Calculations on an In atom (bonded to 5 O; 3.26 Å from the defect) at interstitial H (charge +1; as a hydroxyl; nearest metals Ga at 2.4 Å, Zn at 2.4 Å, Zn at 2.6 Å, Zn at 2.9 Å and Zn at 3.2 Å) in amorphous InGaZnO₄ generated with a cooling rate of 270 K/ps with HSE06 on r2SCAN geometries (remark: such values missed their lab check, which had only other elements; a learned potential made the glass) yield a ¹¹⁵In NMR quadrupolar coupling parameter C_Q of -159 MHz.
Calculations on RhCl(CO)₂ on the (111) surface of rhodium precovered with 6.0 chlorine atoms per nm² (1.01 nm² cell) with r2SCAN+rVV10//rev-vdW-DF2 (remark: the same calculation in rev-vdW-DF2 missed its lab check on clean surfaces; an adsorbed state may be short-lived; the slab's lower magnetic state isn't used) yield an E_ad (negative = bound) of -2.61 eV and a change in adsorption energy relative to the clean surface (positive = weaker binding) of 1.52 eV.
With r²SCAN, we obtain for a Zn atom (bonded to 4 O; 3.67 Å from the defect) at an O vacancy (charge +2; the missing O was bonded to 3 In and 1 Ga; nearest metals Ga at 1.6 Å, In at 2.1 Å, In at 2.5 Å, In at 2.8 Å and In at 3.3 Å) in amorphous InGaZnO_x (In/Ga/Zn molar ratio 4/1/1) (remark: such values missed their lab check; a learned potential made the glass) a zinc-67 quadrupolar coupling C_Q of 25.7 MHz and a quadrupole asymmetry parameter η of 0.61.
With RPBE//rev-vdW-DF2, we obtain for SiHOC(CH₃)(CHC(CH₃)(O)) adsorbed on the Mo (321) facet (remark: the same calculation in rev-vdW-DF2 missed its lab check) a formation energy ΔE_f with respect to gaseous CH₄, H₂O, SiH₄ and H₂ of 3.36 eV.
With r²SCAN, we obtain for a cobalt-vacancy complex in Ag (in the lowest form on its migration path) (remark: a rival form or path lies close; the same calculation in PBEsol missed its lab check) a defect relaxation volume of -10.1 Å3.
With optB88-vdW//r2SCAN+rVV10, we obtain for the reaction O-H* + BuCN → O-(BuCN·H)* (BuCN = pentanenitrile) on methyl-functionalized amorphous SiO₂ (model of SiOCH) with 2.8 Si-CH₃/nm² and 1.4 OH/nm² (1.45 nm² cell) (remark: not checked against measurements; one patch of a glass that a learned potential made; the slab may have a lower form) a reaction energy from the separated reactants to the adsorbed products, with the surface annealed of -0.83 eV.
With HSE, we obtain for interstitial magnesium in HfO₂ (space group Pca2₁) (remark: this charge state isn't settled) a Mg–O nearest-neighbour bond length for charge -2 of 1.93 Å.
With B3LYP-D4/C-PCM, we obtain for the third intermediate in the aqueous cleavage of the Si-N bond of Si(NH2)2F-NHSiH3 (a cluster model of silicon nitride) by HF with H3PO4 (3 further explicit waters, etchant at 1 mol/L, its parts already together, associative path; at this point: adduct) a r(Si–N_leaving) of 1.800 Å, an interatomic distance between Si and O in the new bond of 1.865 Å and an entering group–reaction centre–leaving group bond angle of 88 deg.
Calculations on an F atom (in F5Mo; bonded to Mo, and to Ru of the surface; F-Mo 1.98 Å, F-surface Ru 2.17 Å; one of 2 alike) of the adsorbed product of the step MoF6 → MoF5* + F* on adsorbate-free Ru (0001) facet (coverage 0.99 per nm²) with r2SCAN on r2SCAN+rVV10 geometries (remark: the product may have lower forms) yield a Q_Bader of F (ground state) of -0.64 e, a Bader charge of F with the core hole (hole charge included) of -0.02 e and a Bader electrons gained by the adsorbate upon core-hole creation (overestimates the charge transfer) of 0.63.
Calculations on adsorption structure of CO on bare, non-hydroxylated β-Si₃N₄(0001) (coverage 0.67 per nm², intact) with r2SCAN+rVV10 (remark: the surface is metastable, as it has a lower form) yield a net Bader charge of the adsorbate of -0.44 e and a vacuum-level change caused by the adsorbate of -0.07 eV.
Calculations on the reaction Si-C + H2 → Si-H + H-C of one molecule with one Si-C bond in bridged organosilica glass (SiCOH) with 25% CH₂ and 75% O bridges (simulated as Si₃₂C₁₆O₄₈H₃₂) (at one 1.87 Å bond picked for a low product, with the attacked Si bonded to 2 O and 2 C, and the leaving C to 2 H and 2 Si at angles of 107°, 111° and 116° to the bond) with transition-state theory on r2SCAN+rVV10 (remark: not checked against measurements; the glass is a bond-switching model; other bonds change too; may be several orders of magnitude too high; no tunnelling or back reaction) yield a log₁₀ of the elementary-step rate constant in s⁻¹ once the molecule has reached the bond, at 25 °C of -39.3 and a log10(r/s⁻¹) for the per-bond rate r at 25 °C and an equilibrium gas pressure of 1 bar of -41.0.
With r2SCAN+rVV10, we obtain for Ga-doped rutile TiO₂ with 2 Ga replacing Ti and 1 O vacancy per 8 formula units (lowest arrangement found, (101) film clamped to the lattice of SnO2, space group P1) (remark: not checked against measurements; for one orientation of the dopants) a strain energy referenced to the fully relaxed, stress-free cell of 99.4 meV per formula unit, an average in-plane stress (tensile positive) of 10.6 GPa, a film in-plane strain set through the basal cell parameter (positive in tension) of 3.64 % and an in-plane film strain due to the mismatch in c (positive if tensile) of 7.64 %.
With r²SCAN, we obtain for interstitial hydrogen in NbSi₂ (space group P6₂22) (remark: not checked against measurements) a defect formation energy relative to the lowest-energy H site at the Nb-rich limit where a native defect becomes spontaneous of 0.00 eV, a defect formation energy relative to the lowest-energy H site at the Si-rich limit where a native defect becomes spontaneous of 0.33 eV and a formation energy relative to the most stable H site, at the midpoint of the chemical potential range of 0.00 eV.
Calculations on the gas-phase EI fragmentation pathway AlCl₂(AsH₃) + e⁻ → AlCl(AsH₃) + Cl⁺ + 2e⁻ with ωB97M-V//ωB97X-D3(BJ) (remark: not checked against measurements) yield an E_th (thermochemical, 0 K) of 16.11 eV.
Calculations on WSe₂ (4 ML, layer sequence AbA BcB AbA BcB) (sites lettered from the bottom, anions in capitals, doped by two symmetric gates, carriers at 300 K, atoms held fixed) with r2SCAN+rVV10 (remark: not checked against measurements) yield a n_1/n_tot (layers numbered from the bottom) at electron doping n_tot = 0.3×10¹³ cm⁻² of 0.17, a n_2/n_tot (layers numbered from the bottom) at electron doping n_tot = 0.3×10¹³ cm⁻² of 0.30, a n_3/n_tot (layers numbered from the bottom) at electron doping n_tot = 0.3×10¹³ cm⁻² of 0.39, a n_4/n_tot (layers numbered from the bottom) at electron doping n_tot = 0.3×10¹³ cm⁻² of 0.14, a n_1/n_tot (layers numbered from the bottom) at electron doping n_tot = 1×10¹³ cm⁻² of 0.20 and a n_2/n_tot (layers numbered from the bottom) at electron doping n_tot = 1×10¹³ cm⁻² of 0.28.
Calculations on the gas-phase dissociation SnCl(OEt) → SnCl + OEt with CCSD(T)//ωB97X-D3(BJ) (remark: not checked against measurements; a structure keeps a stray imaginary mode) yield a BDE at 0 K of 3.55 eV.
Calculations on the gas-phase conversion of SiH₂I₂ to SiH₂INHNH₂ via protonolysis by N₂H₄ with release of HI with r2SCAN-D4//ωB97X-D3(BJ) (remark: the same calculation in ωB97M-V missed its lab check on activation energies; the saddle lies below the separated products) yield an enthalpy barrier at 298 K with respect to the free reactants on the singlet potential energy surface of -5.5 kJ mol⁻¹.
With TASK, we obtain for C49 TiSi₂ (remark: not checked against measurements) an A_FS (sum of spin-up and spin-down) of 13.4 Å⁻², a ⟨v_F⟩ of 5.42 ×10⁵ m/s and a N(E_F) of 0.234 states/(eV atom).
Calculations on NH₂/RhAl(110), Al/Rh-terminated surface (1.01 nm² cell) with RPBE//rev-vdW-DF2 (remark: not checked against measurements) yield an average formation energy per adsorbate at a coverage of 1.0 nm⁻², relative to gas-phase NH₃ and H₂ of -0.01 eV, an average formation energy per adsorbate at a coverage of 4.0 nm⁻², relative to gas-phase NH₃ and H₂ of 0.08 eV, an average formation energy per adsorbate at a coverage of 5.9 nm⁻², relative to gas-phase NH₃ and H₂ of 0.08 eV, an average formation energy per adsorbate at a coverage of 7.9 nm⁻², relative to gas-phase NH₃ and H₂ of 0.13 eV, an average formation energy per adsorbate at a coverage of 8.9 nm⁻², relative to gas-phase NH₃ and H₂ of 0.26 eV and an average formation energy per adsorbate at a coverage of 9.9 nm⁻², relative to gas-phase NH₃ and H₂ of 0.38 eV.
With transition-state theory with Eckart tunneling on ωB97M-V//ωB97X-D3(BJ), we obtain for the gas-phase addition of BH₃ to MoO₂I₂ to form MoH(O)(BH₂O)I₂ (remark: not checked against measurements; in ωB97M-V at 300 °C it's limited by collisions, so only an upper bound; one step's saddle wasn't found in DFT; overstated, as the saddle lies below the reactants; may be far slower at low pressure) a log10 of the reaction efficiency k/k_coll at 100 °C in the high-pressure limit of 0.0, a log10 of the reaction efficiency k/k_coll at 200 °C in the high-pressure limit of 0.0, a log10 of the reaction efficiency k/k_coll at 300 °C in the high-pressure limit of 0.0 and a log10 of the reaction efficiency k/k_coll at 400 °C in the high-pressure limit of 0.0.
Calculations on cyclo[CH₂CH₂CH₂CH₂CH₂] on the Ni termination of δ-Ni₂Si(100) (cell axes b < a < c) with optB88-vdW//rev-vdW-DF2 (remark: the same calculation in rev-vdW-DF2 missed its lab check on binding energies) yield a harmonic Gibbs free energy of adsorption at 10 Pa and 200 °C of 0.39 eV, a harmonic Gibbs free energy of adsorption at 10 Pa and 300 °C of 0.63 eV and a harmonic Gibbs free energy of adsorption at 10 Pa and 400 °C of 0.87 eV.
With DD-RSH-CAM, we obtain for substitutional rhodium on the titanium site in anatase (TiO₂) a PL band width W(300 K) for hole capture by the -1 state of 0.66 eV.
Calculations on a single Cu adatom on free-standing pristine monolayer 1H-WSe₂ under 2% biaxial tensile strain with RPBE on r2SCAN+rVV10 geometries (remark: not checked against measurements) yield a permeation barrier across the sheet, referenced to the landing site of 1.85 eV.
With ωB97M-V/SMD//B3LYP-D4, we obtain for the second transition state in the aqueous cleavage of the Si-O bond of Si(OH)F2-OH by acid hydrolysis with H3O⁺ (3 further explicit waters, etchant at 1 mol/L, associative path; at this point: H transfer) a bond order (Wiberg) of the Si–O linkage to the departing fragment of 0.62, an IAO-derived charge of the silicon center of 2.01 e and an IAO atomic charge on the departing O atom of -0.77 e.
Calculations on wz-AlN:Ga,Y with 12.5% Ga and 12.5% Y as percentages of all cation sites (stress-free, one quasi-random Al36Ga6Y6N48 cell, single domain) with GGA-PBEsol (remark: not checked against measurements) yield a piezoelectric tensor component e33 of 1.72 C/m2, a piezoelectric tensor component e31 of -0.69 C/m2, a piezoelectric tensor component e15 of -0.40 C/m2 and a thin-film piezoelectric stress constant e31,f (clamped) of -1.40 C/m2.
Calculations on boron diffusing interstitially in TiAl₃ (space group I4/mmm) (in the fastest direction, within the (001) plane) with r2SCAN+rVV10 + harmonic transition-state theory on rescaled r2SCAN geometries and vibrations (remark: not checked against measurements) yield a log10 diffusivity (m²/s, T = 100 °C) of -25.9, a log10 diffusivity (m²/s, T = 400 °C) of -17.1, a log10 diffusivity (m²/s, T = 800 °C) of -13.1, an Arrhenius activation energy E_a of diffusion at 400 °C of 1.45 eV and a common logarithm of the diffusion frequency factor D₀ in m²/s at 400 °C of -6.3.
With transition-state theory on rev-vdW-DF2//r2SCAN+rVV10, we obtain for the reaction SiCl2(g) → SiCl2* (addition to dangling bonds; the Si atom bridges the two sites) at the two atoms of one dimer (bare Si and bare Si) on otherwise H-passivated Si(001)-2×1 surface (2.36 nm² cell) (remark: r2SCAN+rVV10 missed its lab check on barriers; a lower path may exist) a log10 of the rate constant in s⁻¹ from the adsorbed state at 400 °C of 6.6, a log10 of the rate constant in s⁻¹ from the adsorbed state at 600 °C of 7.9, a log10 of the rate constant in s⁻¹ from the adsorbed state at 800 °C of 8.7 and a log10 of the rate constant in s⁻¹ from the adsorbed state at 1000 °C of 9.3.
With ωB97X-D3(BJ), we obtain for gaseous ZnBr (name: zinc monobromide) a Hirshfeld partial charge on zinc of 0.31 e, a Hirshfeld partial charge on bromine of -0.31 e, a Hirshfeld spin on Zn of 0.83 and a Hirshfeld spin on Br of 0.17.
Calculations on cleavage through a sheet of Pd on Fe sites in the (110) plane of Fe (space group Im3̄m) (4.55 Pd per nm² or 1 per 4 primitive cells of the plane, neutral cell, cut between atomic planes 1.97 Å apart, with Pd in the crystal before cleaving) with GGA-PBEsol yield a q_Bader(Pd) of -0.69 e, a minimum Pd-Fe distance of 2.415 Å, a Pd magnetic moment of 0.52 μ_B and an expansion perpendicular to the sheet of 0.18 Å.
Calculations on Fe(PH₃)(CO)₄ as a crystalline solid (molecular crystal, space group Cc, 2 formula units per primitive cell) with rev-vdW-DF2 yield a D_calc of 1.874 g cm⁻³, a lattice parameter along the unique axis of 6.881 Å and a lowest optic mode frequency at the Brillouin-zone centre of 48 cm^-1.
Calculations on a rutile cell of 16 TiO₂ formula units with 1 Ti replaced with Be and 2 H inserted interstitially (lowest arrangement found, stress-free, space group P1, the ideal rutile cell's axes a ≤ b) with GGA-PBEsol (remark: not checked against measurements; the rutile cell is partly reconstructed; the rutile cell can't hold a distortion that may lower it; the cell is polar, so this may be a frozen ferroelectric's response; undoped rutile TiO2 comes out much too soft; includes local shifts around the defects) yield an ionic polarization P_ion (nominal charges) of 15.2 μC/cm².
With RPBE//rev-vdW-DF2, we obtain for the tungsten (110) surface with adsorbed SiH₃ (1.14 nm² cell) (remark: lies above a mixture of thinner and denser layers in rev-vdW-DF2) an average formation energy per adsorbate at a coverage of 1.8 nm⁻², relative to gas-phase SiH₄ and H₂ of -1.90 eV and an average formation energy per adsorbate at a coverage of 2.6 nm⁻², relative to gas-phase SiH₄ and H₂ of -1.87 eV.